Task: estimate the DFT (PBE) result for orthorhombic ErIrGe [Pnma].
Answer: volume 18.6 Å³/atom

Task: estimate the r2SCAN+rVV10 result for monoclinic AcICl₃ [P2₁].
Answer: volume 31.4 Å³/atom

Task: estimate the the Bethe-Salpeter equation (on r2SCAN's bands) result for cubic Li₄SiO₄ [P4̄3n].
Answer: binding energy of the lowest singlet exciton by the Bethe-Salpeter equation 1.325 eV, height of the first bright exciton above the lowest singlet 372 meV, separation of the lowest singlet from the first that isn't dark 197 meV, total oscillator strength of the first bright exciton 0.31 per nm³, best-polarised oscillator strength of the first bright exciton 0.3 per nm³ and height of the lowest singlet exciton above the lowest triplet 265.0 meV

Task: estimate the r2SCAN meta-GGA result for tetragonal LiPtAs [P4/nmm].
Answer: density 9.31 g/cm³, cohesive energy 3.90 eV/atom and states at Fermi level 0.52 per eV per atom

Task: estimate the r2SCAN+U result for trigonal LiBe₂CrO₄ [P3m1].
Answer: calculated band gap 3.71 eV

Task: estimate the DFT (PBE) result for tetragonal Ag₂Cu₂O₃ [I4₁/amd].
Answer: largest atomic moment 0.42 μB, magnetisation 0.00 T and lead of parallel spins over the best other order -20 meV per magnetic atom

Task: estimate the HSE06 hybrid DFT result for hexagonal Cs₂KZn₃As₃ [P6̄m2].
Answer: calculated band gap 1.13 eV

Q: What does DFT (PBE) give for tetragonal Fe₂MoO₆ [I4₁22]?
A: The net magnetic moment is 0.00 μB/atom.

Task: estimate the r2SCAN+U result for monoclinic KCr₂F₆ [Cm].
Answer: density 3.36 g/cm³ and energy above competing phases 16 meV/atom

Q: What does r2SCAN+U give for monoclinic Li₄Fe₃RuO₈ [Pm]?
A: The largest atomic moment is 3.94 μB, the magnetisation is 0.00 T and the lead of parallel spins over the best other order is -4 meV per magnetic atom.

Q: What does r2SCAN+rVV10 give for cubic CaCl₂ [Fm3̄m]?
A: The density is 2.49 g/cm³, the energy above competing phases is 41 meV/atom and the cohesive energy is 4.38 eV/atom.
Experiment gives CaCl2 (Pnnm) a density of 2.15 g/cm³ (given as specific gravity) and a cohesive energy of 1217.4 kJ/mol (298.15 K, enthalpy of atomisation at 298 K).

Task: estimate the HSE06 hybrid DFT result for Ba2ScGaTe5 [Cmc21].
Answer: calculated least direct gap 1.19 eV